Heusler Ni₂HfAl; RPBE (remark: not checked against measurements); product ρλ of resistivity and mean free path (constant mean free path): 9.67 ×10⁻¹⁶ Ω m²
SrNi₃Ge₂ (P6₃/mmc, #194), r2SCAN structure; HSE06; product ρλ of resistivity and mean free path (constant mean free path, along a): 9.02 ×10⁻¹⁶ Ω m²; product ρλ of resistivity and mean free path (constant mean free path, along c): 157 ×10⁻¹⁶ Ω m²; product ρλ of resistivity and mean free path (constant mean free path, from the conductivity's mean over directions): 13.2 ×10⁻¹⁶ Ω m²
Li₂Tl (Cmcm, #63), r2SCAN structure, axes a < c < b; PBEsol; product ρλ of resistivity and mean free path (constant mean free path, along a): 15.0 ×10⁻¹⁶ Ω m²; product ρλ of resistivity and mean free path (constant mean free path, along b): 19.2 ×10⁻¹⁶ Ω m²; product ρλ of resistivity and mean free path (constant mean free path, along c): 11.2 ×10⁻¹⁶ Ω m²; product ρλ of resistivity and mean free path (constant mean free path, from the conductivity's mean over directions): 14.4 ×10⁻¹⁶ Ω m²
LaAl₂Ge₂ (P3̄m1, #164), r2SCAN structure; r²SCAN + SOC; product ρλ of resistivity and mean free path (constant mean free path, along a): 13.4 ×10⁻¹⁶ Ω m²; product ρλ of resistivity and mean free path (constant mean free path, along c): 73.1 ×10⁻¹⁶ Ω m²; product ρλ of resistivity and mean free path (constant mean free path, from the conductivity's mean over directions): 18.4 ×10⁻¹⁶ Ω m²
ScAlGe (Cmcm, #63), r2SCAN structure, axes a < c < b; LAK; product ρλ of resistivity and mean free path (constant mean free path, along a): 14.2 ×10⁻¹⁶ Ω m²; product ρλ of resistivity and mean free path (constant mean free path, along b): 24.8 ×10⁻¹⁶ Ω m²; product ρλ of resistivity and mean free path (constant mean free path, along c): 23.1 ×10⁻¹⁶ Ω m²; product ρλ of resistivity and mean free path (constant mean free path, from the conductivity's mean over directions): 19.5 ×10⁻¹⁶ Ω m²
β-MgPd₃ (Pm3̄m, #221); PBEsol (remark: not checked against measurements); product ρλ of resistivity and mean free path (constant mean free path): 7.56 ×10⁻¹⁶ Ω m²
YOsB₂ (Pnma, #62), r2SCAN structure, axes b < a < c; PBEsol; product ρλ of resistivity and mean free path (constant mean free path, along a): 25.3 ×10⁻¹⁶ Ω m²; product ρλ of resistivity and mean free path (constant mean free path, along b): 31.3 ×10⁻¹⁶ Ω m²; product ρλ of resistivity and mean free path (constant mean free path, along c): 36.5 ×10⁻¹⁶ Ω m²; product ρλ of resistivity and mean free path (constant mean free path, from the conductivity's mean over directions): 30.4 ×10⁻¹⁶ Ω m²
Pt₂Ga₃ (P3̄m1, #164), r2SCAN structure; r2SCAN; product ρλ of resistivity and mean free path (constant mean free path, along a): 13.1 ×10⁻¹⁶ Ω m²; product ρλ of resistivity and mean free path (constant mean free path, along c): 25.4 ×10⁻¹⁶ Ω m²; product ρλ of resistivity and mean free path (constant mean free path, from the conductivity's mean over directions): 15.7 ×10⁻¹⁶ Ω m²